PbRhTiLi (No. 216), ε_[001] = +0.5%, uniaxial
functional: DD-RSH-CAM
calculated direct gap E_g,dir: 1.812 eV

ordered Hg0.5Zn0.5SnAs2 (No. 82)
functional: PET-OMAD-S (machine-learned potential)
atomic volume: 27 A^3/atom

Ge3TiO8 (No. 47), constrained to the Ge3SiO8 lattice
functional: hybrid DFT (HSE06)
calculated direct gap E_g,dir: 3.315 eV

Sc2ZrN3 (Immm), -1.5% uniaxial strain along [010], other dimensions held
functional: DFT (LDA)
density of states N(E) averaged over approximately E_F ± 0.2 eV: 0.178 states/eV per atom
strain energy: 4.293 meV/atom
uniaxial stress σ (positive in tension): -8.594 GPa

Ta2MoAlN2 (P4/nmm)
functional: DFT-PBEsol
softest optical mode frequency at q = 0 (negative if unstable): 68.32 cm⁻¹
ρ_ab (phonon-limited, 300 K): 15.20 uOhm cm
c-axis ρ_e-ph at 300 K: 320.1 uOhm cm
electron-phonon coupling constant λ: 0.478
mean free path of electrons at 300 K: 9.692 nm

SrAg2Se2 (I4/mmm), on the lattice of SrAg2Te2
functional: PBE0
calculated band-gap energy: 1.6 eV

2H-tantalum diselenide, shear strain of +1.12% between the [1-100] and [0001] directions
functional: HSE06+D3(BJ)
density of states N(E) averaged over approximately E_F ± 0.2 eV: 0.647 states/eV per atom
strain energy: 0.113 meV/atom
shear component of the stress tensor: 0.159 GPa

ScAgCd2 (Fm-3m)
functional: DFT (r2SCAN)
ρ_calc: 7.976 g/cc
average distance from each atom to its closest neighbor: 2.945 Å
unit cell dimension a: 6.801 Å
average nearest-neighbor distance at the 8-coordinate Cd site: 2.945 Å

Ta2Mg2O7 (No. 227)
functional: r2SCAN+D3(BJ)-ATM
remark: without LO-TO splitting
top zone-centre optical mode: 962 cm⁻¹

RuHfBr6 (No. 162)
functional: PBEsol+DMFT
largest lasting magnetic moment of any d shell in the paramagnetic regime: 0.035 μB
instantaneous d-shell moment (maximum over sites): 1.145 μB

La2AsTe (No. 12)
functional: DFT (LDA)
density of states N(E) averaged over approximately E_F ± 0.4 eV: 0.471 states/eV per atom

ordered Rb0.5K0.5Sr0.75Ca0.25Bi (No. 42)
functional: DFT (r2SCAN)
remark: without LO-TO splitting
top zone-centre optical mode: 176 cm⁻¹